## Cs₂PdI₂Br₄(101) surface (space group No. 139), terminated by half a plane of I, with Cs beneath
r²SCAN+rVV10 results
WF: 5.4 eV

## α-TiO (space group C2/m), (010) surface, ending in TiO over TiO
r²SCAN results
WF: 2.7 eV
experiment: TiO (phase not stated): work function = 4.7 eV (photoemission spectroscopy)

## cubic SrMoO3 (space group Pm-3m), (210) surface, ending in SrO over MoO2
r²SCAN results
WF: 2.7 eV

## Sc3Ru3Ge2B (space group P-62m), (10-10) surface, ending in Sc over Ge
r²SCAN results
WF: 4.0 eV

## Sc3IrGa2 (space group P4/mmm), (101) surface, ending in ScGa over ScIr
r²SCAN results
WF: 3.3 eV

## Ti₃Rh₅(010) surface (space group No. 55), Rh-terminated, with Ti beneath
r²SCAN results
WF: 4.2 eV

## L12 ScPt₃(100) surface (space group No. 221), terminated by half a plane of Pt, with ScPt beneath
r²SCAN results
WF: 4.7 eV

## shandite-type Ni₃Tl₂S₂(011̄2) surface, S-terminated, with 2 Ni beneath
r²SCAN results
WF: 5.6 eV